When AlCsIn2K2Se6 (space group I4cm, No. 108) is calculated with r2SCAN+rVV10, the computed least direct gap is 2.43 eV.
When Sr2(SO4)2·H2O (space group P31) is calculated with HSE, the computed least direct gap is 7.56 eV.
We ran HSE on O5Pr2S2Ti2 (space group I4/mmm, No. 139) (remark: 4f levels left out) and found that its computed least direct gap is 2.05 eV.
We ran HSE on In4TeSe3 (space group R3m) and found that its computed least direct gap is 1.10 eV.
We ran HSE on Cs2ZnTe2 (space group Ibam) and found that its computed least direct gap is 3.11 eV.
We ran HSE on CaO2 (space group I4/mcm, No. 140) and found that its computed least direct gap is 5.26 eV.
When HfO4Th (space group P2/c, No. 13) is calculated with HSE, the computed least direct gap is 6.46 eV.
When CsAl2Ti2F15 (space group R-3c) is calculated with HSE, the computed least direct gap is 7.21 eV.
When Al5GaSe6 (space group C2/m, No. 12) is calculated with HSE, the computed least direct gap is 1.98 eV and the computed band gap with spin-orbit coupling is 1.79 eV.
When KLiIn2S4 (space group I-42m) is calculated with r2SCAN+rVV10, the computed least direct gap is 1.89 eV.
When Li4Ta3W4Re3N16 (space group Amm2) is calculated with GGA-PBEsol, the computed least direct gap is 0.67 eV.
We ran HSE on BiCuMo6O24Sc2 (space group P21, No. 4) and found that its computed least direct gap is 2.31 eV.